Simulation summary

Formula	Space group	Method	Result	experiment
ZrSnO4	Pnc2, orthorhombic	r2SCAN, of the electrons alone, at long wavelengths	refr. index 2.103; birefringence δ 0.073	-
LiTlSe	P4/nmm, tetragonal	r2SCAN, of the electrons alone, at long wavelengths	refr. index 2.766; birefringence δ 0.319	-
Cd(N3)2	R-3m, rhombohedral	r2SCAN, of the electrons alone, at long wavelengths	refr. index 1.860; birefringence δ 0.706	-
KAgO	I4/mmm, tetragonal	r2SCAN, of the electrons alone, at long wavelengths	refr. index 1.912; birefringence δ 0.229	-
ferroelectric NaNO2	-	r2SCAN, of the electrons alone, at long wavelengths	refr. index 1.479; birefringence δ 0.289	refractive index = 1.411 (single crystal, middle principal value, typical value)
V4MoO13	P1	r2SCAN, of the electrons alone, at long wavelengths	refr. index 2.271; birefringence δ 0.480	-
Ca2InNbO6	P21/c	r2SCAN, of the electrons alone, at long wavelengths	refr. index 2.094; birefringence δ 0.027	-
V2MoO8	Cm, monoclinic	r2SCAN, of the electrons alone, at long wavelengths	refr. index 2.349; birefringence δ 0.641	-
K3NaF4	R-3m, rhombohedral	r2SCAN, of the electrons alone, at long wavelengths	refr. index 1.388; birefringence δ 0.006	-
KSbS2	C2/c	r2SCAN, of the electrons alone	refr. index 2.252	-
SnGeS2	R3m	r2SCAN, of the electrons alone, at long wavelengths	refr. index 2.643; birefringence δ 0.566	-
Ba2TiO4	Fmm2, orthorhombic	r2SCAN, of the electrons alone	refr. index 2.152; birefringence δ 0.036	Ba2TiO4 (P21/c): refractive index = 1.891 (at 589 nm, least principal value)
RbNaSiO3	Pna21	r2SCAN, of the electrons alone, at long wavelengths	refr. index 1.596; birefringence δ 0.013	-
Sr2ScAsS2	I4/mmm, tetragonal	r2SCAN, of the electrons alone, at long wavelengths	refr. index 3.094; birefringence δ 0.840	-
KLi2PS4	I-42m	r2SCAN, of the electrons alone, at long wavelengths	refr. index 1.959; birefringence δ 0.003	-
AgLaTe2	P-421m, tetragonal	r2SCAN, of the electrons alone	refr. index 2.931; birefringence δ 0.169	-
Ga2O3	Cc, monoclinic	r2SCAN, of the electrons alone, at long wavelengths	refr. index 1.771; birefringence δ 0.074	Ga2O3 (C2/m): refractive index = 1.93
Ra2BaI3F3	P4/nmm, tetragonal	r2SCAN, of the electrons alone, at long wavelengths	refr. index 1.850; birefringence δ 0.030	-
RbVTeO6	P1, triclinic	r2SCAN, of the electrons alone, at long wavelengths	refr. index 2.181; birefringence δ 0.155	-
HgZn(SCN)4	I-4, tetragonal	r2SCAN, of the electrons alone, at long wavelengths	refr. index 1.839; birefringence δ 0.184	-
TlLuSe2	R-3m, rhombohedral	r2SCAN, of the electrons alone	refr. index 2.725; birefringence δ 0.150	-
Na2NbVO6	R3	PBEsol, of the electrons alone, at long wavelengths	refr. index 2.104; birefringence δ 0.526	-
LiBe3AlS5	P21, monoclinic	r2SCAN, of the electrons alone	refr. index 2.152; birefringence δ 0.020	-
CsGaO2	I-42d	r2SCAN, of the electrons alone, at long wavelengths	refr. index 1.824; birefringence δ 0.018	-